First-principles data

| formula | space group | case | method | remark | result |
|---|---|---|---|---|---|
| HfO2(-111) (monoclinic phase, bare surface) | - | etch step CCl4(g) → CCl3 (near the surface, with no covalent bond to it) + Cl (on 1 Hf), where the CCl3 is held as a cation (CCl4 breaking its C-Cl bond), 1.31 nm² supercell | r²SCAN+rVV10 | not checked against measurements; the saddle may be that of another motion | activation energy from the adsorbed state 1.00 eV; saddle-point energy relative to the separated reactants 0.14 eV; reverse activation barrier, E_a,rev 0.11 eV; max_(i<j) (E_j − E_i) along the reaction path 1.00 eV |
| Ge (germanium) | - | nitrogen–tin defect pair (N_Ge–Sn_Ge), at the measured lattice, charge -1, atom: N with 2 Ge at 1.91 Å and 1 Sn at 2.14 Å, part of the defect | r2SCAN meta-GGA | - | ground-state Bader charge of N -1.41 e |
| cation–anion codoped Pca2₁ HfO2 (Nb on 12.5% of cation sites, N on 6.25% of anion sites) | - | zero pressure, one Hf28Nb4O60N4 SQS | r²SCAN+rVV10 | - | mean static dielectric constant at fixed strain 23.4; ε_11^S (static, a = long axis) 20.8; ε_b at fixed strain (static) 25.2; ε_33^S (static, polar axis c) 24.2 |
| 2×1-reconstructed Si(001), otherwise Br-terminated | - | reaction B2H6(g) → BH3* + BH3(g) (dissociative adsorption) at the two atoms of one dimer (bare Si and bare Si), 2.36 nm² supercell | rev-vdW-DF2//r²SCAN+rVV10 | not checked against measurements | adsorption energy of the reactant before it reacts (negative values mean binding) -0.43 eV; E(separated products) − E(separated reactants) -0.01 eV |
| pair of neutral Ge and Rh atoms in vacuum | - | lowest-lying state found, measured from the free-atom dissociation limit | scalar-relativistic PBE0 | not checked against measurements | interaction energy at a separation of 1.3 Å 35.35 eV; interaction energy at a separation of 1.4 Å 20.23 eV; interaction energy at a separation of 1.5 Å 10.73 eV; interaction energy at a separation of 1.6 Å 4.781 eV; interaction energy at a separation of 1.8 Å -1.096 eV; interaction energy at a separation of 2 Å -2.941 eV |
| InGaZnO4 (IGZO) | P2/m | nitrogen–vacancy defect pair (N_O–V_O), ordered cations, O-site coordination 2 Ga + 2 Zn (2.03 Å mean) and 3 In + 1 Zn (2.12 Å mean), magnetic moment 0 μB at charge +3 and 1 μB at charge +2 | HISS | one charge is never the lowest (negative U); a lower electronic state was found; the pair isn't bound at some charges; from an extrapolated curve; such values missed their lab check | relaxation energy in charge state +2, from the equilibrium geometry of charge state +3 6.25 eV |
| AlH3F* → AlH2F* + H* on Ru(0001) | - | - | r²SCAN+rVV10//rev-vdW-DF2 | the same calculation in rev-vdW-DF2 missed its lab check | E_a from the adsorbed reactant 0.10 eV |
| amorphous In-Ga-Zn oxide (In:Ga:Zn = 1:4:1) | - | O atom (bonded to 3 Ga and 1 Zn; to 3 Ga without the defect; 3.38 Å from the defect) at an O vacancy (charge 0; the missing O was bonded to 1 In and 2 Ga; nearest metals In at 1.1 Å, Ga at 1.5 Å, Ga at 3.2 Å, Ga at 3.3 Å and Ga at 3.4 Å) | LAK on r²SCAN geometries | such values missed their lab check; a learned potential made the glass; includes a lasting rearrangement of the glass | ¹⁷O QCC (C_Q) -2.31 MHz |